DFT results

crystal, case, theory, remark, "energy of the initial state relative to the neutral dangling bond alone, H2 in the gas and an electron at the conduction edge of Ge [eV]", "energy of the transition state relative to the neutral dangling bond alone, H2 in the gas and an electron at the conduction edge of Ge [eV]", "energy of the final state relative to the neutral dangling bond alone, H2 in the gas and an electron at the conduction edge of Ge [eV]"
near-interface Ge dangling bond with three Ge back-bonds at HfO2/Ge(001), "0.7 Å into the Ge from interface 2, the lower (001) face of Ge against HfO2, total charge -1, reaction: Ge-H + H in a bond of the channel → bare Ge + H2", HISS, one path at one site in one model; the bonds that change differ from those named; not checked against measurements, 0.02, 1.03, -0.71